DFT results

GaAlPAs [P3m1] by MS2 => hole conductivity effective mass (directional harmonic mean) 0.227 m₀